Computed values

compound, space group, system, theory, remark, result
gas-phase formation of GeF₄ and H₂ from GeHF₃ and HF by protonolysis, -, -, CCSD(T)//ωB97X-D3(BJ), "the same calculation in ωB97M-V missed its lab check on activation energies; its basis overbinds saddles with such heavy atoms, so the barrier is probably too low", activation enthalpy ΔH‡ at 298 K for the singlet pathway from isolated reactants 163.2 kJ/mol
monoclinic ZrO2, P21/c, "Os on Zr's site, charge 0, spin 1, about C1 symmetry, nucleus: Zr with 7 O at 2.04 to 2.31 Å, 3.41 Å from the atom with the most spin", DD-PBE0 on HSE06 geometries, hardly checked against measurements for such a metal; the isotropic part is numerically unsure by about 3 MHz; the isotropic part lacks core polarization, isotropic ⁹¹Zr HFCC -6.43 MHz
reactant complex of the gas-phase protolysis Rh(hfac)(CO)2 + (CH3)2NNH2 → Rh(CH3N(CH3)NH)(CO)2 + Hhfac, -, "singlet; Hhfac: hexafluoroacetylacetone (enol), hfac: hexafluoroacetylacetonate", PW6B95-D3(BJ)//ωB97X-D3(BJ), not checked against measurements, 298 K enthalpy referenced to the isolated reactants -28.7 kJ/mol
AlH2(dmap) adsorbed on Al-terminated NiAl(100), -, dmap: 1-dimethylamino-2-propoxide, detailed balance with unit sticking on rev-vdW-DF2, this method missed its lab check on binding energies, log10(k_des/s⁻¹) at 200 °C -14.8; log10(k_des/s⁻¹) at 300 °C -8.9; log10(k_des/s⁻¹) at 400 °C -4.8
CaF₂(111), -, "reaction Ca(CO)* + CO(g) → Ca(CO)2* at a top Ca atom (originally bonded to 7 F), in-plane supercell area: 1.52 nm2", RPBE//r2SCAN+rVV10, not checked against measurements; a state may be metastable, ΔE_rxn for the ligand-uptake step 2.86 eV
monoclinic HfO₂, -, "vacancy–Al defect pair (V_O–Al_Hf), 3-fold Hf-coordinated O site, mean distance 2.08 Å, total magnetic moment 1 μB for q = 0 and 0 μB for q = -1, metastable configuration for q = -1", DD-r2SCAN, such values missed their lab check, "energy released on relaxing charge state 0 from the equilibrium geometry of charge state -1 to its own 1.08 eV; Huang–Rhys factor for lattice relaxation after the charge-state change -1 → 0, evaluated in charge state 0 33; effective phonon energy at charge 0, 0/-1 configuration coordinate 27 meV; energy released on relaxing charge state -1 from the equilibrium geometry of charge state 0 to its own 0.95 eV; Huang–Rhys factor for lattice relaxation after the charge-state change 0 → -1, evaluated in charge state -1 30; effective phonon energy at charge -1, 0/-1 configuration coordinate 25 meV"
Al(CH₃)₂F* on Pt(111), -, -, r2SCAN+rVV10//rev-vdW-DF2, the same calculation in rev-vdW-DF2 missed its lab check; a bond is so stretched that an adsorbate may be little more than its pieces, "adsorbate binding energy (negative = attractive) -2.92 eV; formation energy referenced to solid Al and gas-phase CH₄, HF and H₂ -2.91 eV"
β-Si₃N₄, -, "Ag interstitial defect (Agᵢ), charge 0, spin 1/2, about C3h symmetry, nucleus: N with 3 Si at 1.73 to 1.74 Å, 5.98 Å from the atom with the most spin, mean of 6 alike", DD-PBE0 on HSE06 geometries, -, a_iso(¹⁴N) 1.14 MHz; axial part b of the ¹⁴N hyperfine interaction (A∥ = a_iso + 2b) 0.07 MHz; ¹⁴N nuclear quadrupole coupling constant -2.37 MHz; net unpaired spin inside the atomic Voronoi polyhedron 0.002 electrons
bare AlN(10-10), -, "C atom (bonded to 2 F and C) of intact adsorbed hexafluorobutadiene, coverage 1.08 per nm²", r2SCAN ΔSCF on r2SCAN+rVV10 geometries, "not checked against measurements; at best metastable, as a reacted form is lower", C 1s BE shift due to initial-state effects (ref. C bound to 2 F and C in C₄F₆ vapour) -0.06 eV
single copper adatom on Al(111) whose surface layer is a quarter Mg, -, -, r2SCAN+rVV10, not checked against measurements; the added element's arrangement is assumed, "ΔE_hop, easy direction 0.679 eV; surface exchange barrier 0.333 eV"
CO on the (111) face of fluorinated bixbyite In₂O₃ with 10.1 F/nm², -, "adsorbed as the whole molecule, 0.56 per square nanometre", r2SCAN+rVV10, one of several forms of this termination, shortest bond from adsorbate C to surface In 2.47 Å; largest change in C-O bond length on adsorption -0.007 Å
reaction Rh(hfac)(CO)2* + H* → Rh(CO)2* + Hhfac* on Rh(100), -, "Hhfac: hexafluoroacetylacetone (enol), hfac: hexafluoroacetylacetonate", harmonic transition-state theory on RPBE//rev-vdW-DF2, -, "log10 of the forward rate constant in site⁻¹ s⁻¹ at 200 °C and unit coverages -1.2; log10 of the forward rate constant in site⁻¹ s⁻¹ at 300 °C and unit coverages 1.5; log10 of the forward rate constant in site⁻¹ s⁻¹ at 400 °C and unit coverages 3.3; 300 °C reverse rate constant per site at unit coverages, log10(k/s⁻¹) 1.0"
reaction Ru(acac)2(CO)2* + H* → Ru(acac)(CO)2* + Hacac* on Ru(0001) precovered with 7.5 H per nm², -, "1.59 nm² cell, Hacac: acetylacetone (enol), acac: acetylacetonate", r2SCAN+rVV10//rev-vdW-DF2, "the same calculation in rev-vdW-DF2 missed its lab check on clean surfaces' barriers; only an estimate, as no saddle converged; the clean surface's cell may differ in width; the clean surface's value is doubtful", "ΔΔE_TS (covered − clean, each vs. gas phase) 0.87 eV"
a-In–Ga–Zn–O with cation ratio In:Ga:Zn = 3:1:2, -, "O atom (bonded to 3 In and 1 Zn; 3.16 Å from the defect) at an O vacancy holding two H (charge 0; as two H on metals; the missing O was bonded to 4 In; nearest metals In at 2.1 Å, In at 2.2 Å, In at 2.5 Å, In at 2.5 Å and Ga at 3.6 Å)", DFT-r2SCAN, such values missed their lab check; a learned potential made the glass, ¹⁷O NMR quadrupolar coupling parameter C_Q -2.31 MHz; EFG tensor asymmetry 0.77
4H-SiC, -, "N–S defect pair (Nᵢ–S_C), C(h) site, total magnetization 1 μ_B (q = 0) and 0 μ_B (q = -1), metastable structure at q = -1", DD-r2SCAN, one charge is never the lowest (negative U), mass-weighted displacement ΔQ between charge states 0 and -1 0.93 amu^½ Å; maximum displacement of any atom between the q = 0 and q = -1 geometries 0.11 Å
diamond (Fd-3m) with Sb on 1.56% of the C sites (2.8×10²¹ cm⁻³), -, "periodic array of neutral dopants, at the undoped r2SCAN lattice, no spin-orbit coupling", HSE06 on r2SCAN geometries, this method missed its lab check, rigid-band conductivity effective mass of the pure host at the same free-electron density 0.425 mₑ; unscreened plasmon energy of the undoped host at matched electron density in the rigid-band approximation (RBA) 3.00 eV
a-SrTiO₃, -, "reaction Ti-O + HCl → Ti-Cl + H-O of one molecule with one Ti-O bond, at one 1.83 Å bond picked as typical, with the attacked Ti bonded to 5 O, and the leaving O to 2 Ti and 2 Sr at angles of 90°, 94° and 129° to the bond, before the molecule comes", r2SCAN+rVV10, a learned potential made the glass, net atomic charge on the attacked Ti (Bader) 2.18 e; q_Bader(leaving O) -1.27 e
Ni₂Si, Pnma, "Be diffusion via vacancies, Ni-substitutional, in a pair with V_Ni, axes chosen so that c > a > b", optB86b-vdW on r2SCAN geometries, not checked against measurements, impurity–vacancy binding energy (positive if attractive) 0.14 eV
fourth intermediate in the aqueous oxidation of the Cd-Se bond of Cd(OH)(H2O)2-SeH (a cluster model of CdSe) by Br2, -, "3 further explicit waters, etchant at 1 mol/L, multistep oxidation; at this point: with the bond whole and a new group other than water on the metal after the oxidant has split", B3LYP-D4/C-PCM, -, "length of the Cd–Se bond to the leaving group 2.979 Å; new Cd–Br bond length 2.652 Å; ∠(new bond, bond to LG) 66 degrees"
In_Hf near the a-HfO₂/a-InGa₃Zn₂O₈ interface, -, "a-HfO₂ side, 2.2 Å from interface 2, site with 6 O nearest neighbors", TASK, one site in one model; a metastable level in HSE06; the glass itself may hold the carrier; involves a charge at which the stack's own anions bond to each other; the same calculation in HSE06 missed its lab check, "E(+1/0) − EV, with EV of amorphous InGa₃Zn₂O₈ 0.23 eV"
solid [Al(acac)3] complex, -, "crystalline molecular solid, P21/c symmetry, primitive-cell Z = 4", r2SCAN+rVV10//rev-vdW-DF2, the same calculation in rev-vdW-DF2 missed its lab check on differences between like compounds; melting and decomposition are ignored, decimal logarithm of the saturated vapour pressure in Pa at 25 °C -5.3; decimal logarithm of the saturated vapour pressure in Pa at 75 °C -1.7; decimal logarithm of the saturated vapour pressure in Pa at 125 °C 1.0; decimal logarithm of the saturated vapour pressure in Pa at 175 °C 3.0
the reaction Ti(NH3)CpCl* → Ti(NH3)(Cp)* + Cl* on N/Ti-terminated TiN(100), -, -, rev-vdW-DF2, this method puts whole depositions too far uphill, reaction energy for separately adsorbed reactants and products 0.82 eV
the reaction Ni(iPr-amd)2* → Ni(iPr-amd)* + iPr-amd* on Ni/Si-terminated NiSi(010) (axes b < a < c), -, "iPr-amd: N,N'-diisopropylacetamidinate", harmonic transition-state theory on rev-vdW-DF2, this method missed its lab check on barriers, "300 °C reverse rate constant per site at unit coverages, log10(k/s⁻¹) -15.3; log10 of the reactive sticking probability at 300 °C 0.0"
orthorhombic Sb₂S₃, -, "Sc on the Sb site (Sc_Sb), Wyckoff position 4c, coordinated by 5 S at an average distance of 2.70 Å", DFT-HSE06, -, "nearest-neighbor Sc-S distance (charge state +2) 2.52 Å; Sc off-site displacement, q = +2 0.69 Å; nearest-neighbor Sc-S distance (charge state 0) 2.41 Å; Sc off-site displacement, q = 0 0.23 Å; nearest-neighbor Sc-S distance (charge state -2) 2.48 Å; Sc off-site displacement, q = -2 0.10 Å"
interstitial O near the a-Al₂O₃/a-InGa₃Zn₂O₈ interface, -, "in a-InGa₃Zn₂O₈ 2.2 Å from interface 1, nearest neighbours 1 Al + 1 In + 1 Zn when q = +2, 2 Al + 1 Ga + 1 Zn when q = -2", DFT-HSE06, one site in one model; the glass itself may hold the carrier; includes a wider rearrangement of the stack; the defect moves or rebonds away from this site; not converged with the cell's size; its depth differs with its charge; this method missed its lab check; includes rebonding, mass-weighted displacement ΔQ between charge states 0 and -2 28.5 amu^½ Å
rhombohedral YOF, R-3m, Co on Y's site, DFT-r2SCAN, -, "local magnetic moment on the Co atom in charge state 0, within its PAW sphere 2.99 μB; local magnetic moment on the Co atom in charge state -1, within its PAW sphere 2.67 μB; local magnetic moment on the Co atom in charge state -2, within its PAW sphere 1.97 μB; local magnetic moment on the Co atom in charge state -3, within its PAW sphere 1.48 μB"
the reaction Ir(MeCp)(chd)* → Ir(cyclo[CH2CHCHCHCHCH])(MeCp)* + H* on Ir(211) precovered with 7.7 CO per nm², -, "1.82 nm² cell, chd: 1,3-cyclohexadiene", RPBE//rev-vdW-DF2, any barrier to entering the layer is left out, transition-state energy referenced to the vapour-phase reactant 3.60 eV
"thermal ALD of CuAl2 on Al/Cu-terminated θ-CuAl2(101) from Cu(hfac)(vtms), then Al(CH3)2Cl, then H2", -, "doses: 10 Pa for 2 s then 100 Pa for 10 s then 100 Pa for 10 s, with 5 s purges, hfac: hexafluoroacetylacetonate, vtms: vinyltrimethylsilane, SiC5H12", a mean-field microkinetic model on r2SCAN+rVV10//rev-vdW-DF2 (worse than guessing on published processes), "this model missed its lab check; the precursor already loosens a ligand as it lands; the model has no sink for the precursor's carbon, so any that stays limits growth; some by-products' volatility is assumed; saturation is unsure, as dense layers rebuild the surface; no growth of CuAl2, with solid C favoured; that may be false, as this functional puts deposition too far uphill; the co-reactant alone keeps depositing its own metal; not yet steady", net Al GPC at 200 °C 0.065 atoms/nm²; net Cu GPC at 200 °C 0.047 atoms/nm²
luzonite Ga3AlAs4, P-43m, "interstitial Ti, an ordered alloy", r2SCAN with HSE06 band edges, a lower state may be missing; a further charge may be stable, most positive stable charge state 2 e; lowest stable charge state 0.00 e
Ga-Zn-O in the amorphous phase (Ga:Zn at. ratio 1:1), -, "Zn atom (with a share of the trapped electrons; neighbours O at 1.94 and 1.99 Å; nearest metal Zn at 2.38 Å; 1.77 Å from the defect) at an O vacancy (charge 0; the missing O was bonded to 4 Zn; nearest metals Zn at 1.8 Å, Zn at 1.8 Å, Zn at 1.9 Å, Zn at 3.0 Å and Ga at 3.3 Å)", LAK ΔSCF on r2SCAN geometries, not checked against measurements; a learned potential made the glass, "EB(Zn 2p) − ⟨EB(Zn 2p, defect-free film)⟩ 0.28 eV"
the second transition state in the aqueous cleavage of the Ge-Ge bond of GeH(GeH3)(OH)-GeH3 (a cluster model of germanium) by water (helped by H3PO4), -, "3 further explicit waters, etchant at 1 mol/L, direct path with no adduct; at this point: H transfer", B3LYP-D4/C-PCM, -, distance between the central Ge and the leaving Ge 7.956 Å; abs(ν_imag) 514 1/cm
a-HfO₂ on monolayer MoS₂, -, O atom (bonded to 3 Hf at 2.01 to 2.15 Å; 2.4 Å from the defect's centre; 6.5 Å into the amorphous HfO2 from the other interface) at an O vacancy (charge +2; 5.1 Å into the amorphous HfO2 from the interface) in a stack, HSE06 on HSE06+D3(BJ) geometries, one small model of the interface; includes a wider rearrangement of the stack, ground-state intrinsic atomic orbital charge q_IAO of O -0.77 e